strontium niobium oxide Sr₅Nb₃O₁₃ (P6₃/m, hexagonal) by r²SCAN -> largest atomic moment 0.91 μB, magnetisation 0.00 T, lead of parallel spins over the best other order -7 meV per magnetic atom
cerium nickel zinc silicide Ce₂Ni₃ZnSi₄ (P4̄m2, tetragonal) by r²SCAN -> largest atomic moment 0.62 μB, magnetisation 0.00 T, size of the spin polarisation at Fermi level 0.00 %, lead of parallel spins over the best other order -6 meV per magnetic atom